DFT results

[PBEsol+D3] BeCdSnPbAs4 [I-4, No. 82]: calculated band gap = 0.00 eV
[DFT-PBEsol] MnIrPtGa [I-4m2], neutral Ga vacancy, 32-atom cell: density of states within about 0.4 eV of the Fermi level = 0.436 states/eV per atom, net spin moment of the cell = 0.069 μB, largest spin moment on one atom = 3.492 μB
[PBEsol+DMFT] Co2Zn2Ga [P4/mbm], (100) surface, 11.8 Å film: calculated band gap = 0.00 eV
[DFT-r2SCAN] NbW3Rh4Ni8 [I4/mmm]: volume = 12.6 Å³ per atom
[DFT-PBEsol] tin tetraborate [Pmn2_1], Zn at the B position (site 1 of 2), 1 of 16 replaced (remark: doubtful: the cell isn't fully relaxed): net spin moment of the cell = 0.559 μB, largest spin moment on one atom = 0.075 μB
[SG4] Cu3Sn2Bi [P63/mmc], In substituting for Sn, 1 in 12 (remark: doubtful: it includes the strain energy of another functional's geometry): substitution energy = 0.23 eV
[DFT-r2SCAN] Co2Ag2Cu3 [C2/m, No. 12]: density of states within about 0.2 eV of the Fermi level = 0.533 states/eV per atom, spin polarisation near the Fermi level = -49.51 %, largest spin moment on one atom = 1.914 μB
[r2SCAN+SOC] Pd2Au3CuSn6 [P-3m1] (remark: doubtful: it includes the strain energy of another functional's geometry): formation energy = -0.25 eV per atom
[DFT-HSE06] InAl3P2Sb2 [C2, No. 5] (remark: doubtful: it includes the strain energy of another functional's geometry): formation energy = -0.41 eV per atom
[WC] PtFeO2(11-20) surface [R-3m, No. 166], thickness t = 4.2 Å: net magnetic moment = 0.84 μB per atom
[DFT (LDA)] AuAg2In4 [P-1, No. 2]: density of states within about 0.4 eV of the Fermi level = 0.391 states/eV per atom
[DFT-HSE06] Sc6Zn5Si [Cmmm], neutral Sc vacancy (8-fold site), 36-atom cell, from the pure elements (remark: doubtful: it includes the strain energy of another functional's geometry): formation energy = 2.09 eV
[WC] LaCu2F6 [C2/m]: net magnetic moment = 0.11 μB per atom
[EAM (force field)] Co2Cu4AgAl [Pmm2, No. 25]: elastic Debye temperature = 262.4 K
[r2SCAN-L] HfTiS3Se [P-1, No. 2] (remark: doubtful: a reported test of magnetic order or of stability may not show what is said of it): calculated gap between filled and empty levels = 0.176 eV
[DFT (LDA)] Ni2Cu3Al3 [P-62m, No. 189], Zn atom occupying an Al lattice site (Zn_Al), 1 in every 9 substituted (remark: doubtful: it includes the strain energy of another functional's geometry): substitution energy = 0.74 eV